First-principles data

Compound; System; Method; Remark; Shortest I(adsorbate)-In(surface) bond length [Å]; Shortest Si(adsorbate)-O(surface) bond length [Å]; Largest I-Si bond length change upon adsorption [Å]; Largest Si-H bond length change upon adsorption [Å]
SiH2I2 adsorbate on a hydroxylated In2O3(111) surface (bixbyite structure) with a bridging OH coverage of 3.4 per nm²; coverage 0.56 × 10¹⁴ cm⁻², molecular state; r2SCAN+rVV10; at best metastable, as a reacted form is lower in r2SCAN+rVV10; 3.02; 1.76; 0.244; 0.008